PBE0-D3(BJ)//ωB97X-D3(BJ) gives Mo(CO)5·py(g) → Mo(CO)5(g) + py(g) (py: pyridine) (remark: not checked against measurements) a BDE at 0 K of 1.41 eV. PBE0-D3(BJ)//ωB97X-D3(BJ) gives the gas-phase dissociation Hf(iPr)(NMe2)3 → Hf(iPr)(NMe2)2 + NMe2 (remark: not checked against measurements) a BDE at 0 K of 4.09 eV. ωB97M-V//ωB97X-D3(BJ) predicts that cleavage of the Mn(SiH3)(CO)3–CO bond in gas-phase Mn(SiH3)(CO)4 (remark: not checked against measurements; the double hybrid and the other functionals disagree; a ground state's spin is unsure) has a BDE at 0 K of 1.40 eV. B2GP-PLYP-D3(BJ)//ωB97X-D3(BJ) predicts that the gas-phase dissociation Ti(NEt2)4 → Ti(NEt2)3 + NEt2 (remark: not checked against measurements) has a BDE at 0 K of 3.59 eV. PBE0-D3(BJ)//ωB97X-D3(BJ) gives the gas-phase dissociation ZrH(vinyl)3 → ZrH(vinyl)2 + C2H3 (remark: not checked against measurements) a BDE at 0 K of 3.37 eV. CCSD(T)//ωB97X-D3(BJ) gives the gas-phase dissociation CuCl(C2Me2) → CuCl + MeC≡CMe (C2Me2: 2-butyne) (remark: not checked against measurements) a BDE at 0 K of 1.95 eV. B2GP-PLYP-D3(BJ)//ωB97X-D3(BJ) gives the gas-phase dissociation Ti(NMe2)3(O2CH) → Ti(NMe2)3 + O2CH (remark: not checked against measurements) a BDE at 0 K of 5.43 eV. PBE0-D3(BJ)//ωB97X-D3(BJ) predicts that the gas-phase dissociation Co(EtCp)(OH) → Co(EtCp) + OH (remark: not checked against measurements) has a BDE at 0 K of 4.20 eV. CCSD(T)//ωB97X-D3(BJ) predicts that the gas-phase dissociation SnMe3(NMe2) → SnMe3 + NMe2 (remark: not checked against measurements) has a BDE at 0 K of 2.83 eV. CCSD(T)//ωB97X-D3(BJ) gives the gas-phase dissociation TaCl4(NHMe) → TaCl4 + NHMe (remark: not checked against measurements) a BDE at 0 K of 3.53 eV.